Simulation summary

Boron on the selenium site (B_Se) in rhombohedral Bi2Se3 (at the 3a Wyckoff position with 6 Bi nearest neighbours, average distance 3.07 Å) was studied in DD-RSH-CAM, where its nearest-neighbour B–Se distance, charge state +5 equals 2.08 Å, its off-center distance of the B dopant, charge state +5 equals 4.27 Å, its nearest-neighbour B–Se distance, charge state +3 equals 2.07 Å, its off-center distance of the B dopant, charge state +3 equals 4.21 Å, its nearest-neighbour B–Bi distance, charge state -3 equals 2.63 Å and its off-center distance of the B dopant, charge state -3 equals 0.00 Å.